Simulation summary

According to hybrid DFT (HSE06), Ga4Al4N7As (Cm) has a density of states N(E) averaged over approximately EF ± 0.4 eV of 0.024 states/eV per atom.
At the DFT (r2SCAN) level, silicon on the sulfur site in cubic Cu3AsS4 (P-43m) (1 in every 16 substituted) (remark: doubtful: the average over energy may be far from the value at the Fermi level itself, and can even change the other way) shows a density of states N(E) averaged over approximately EF ± 0.4 eV of 0.364 states/eV per atom.
According to N12, niobium on the tantalum site in tetragonal Ta2MoMn (P4/mmm) (1 in every 16 substituted) has a density of states N(E) averaged over approximately EF ± 0.4 eV of 0.661 states/eV per atom.
According to DFT (r2SCAN), KV5S8 (C2/m) (remark: doubtful: the average over energy may be far from the value at the Fermi level itself, and can even change the other way) has a density of states N(E) averaged over approximately EF ± 0.4 eV of 0.403 states/eV per atom and a spin polarization around the Fermi energy of 94.53 %.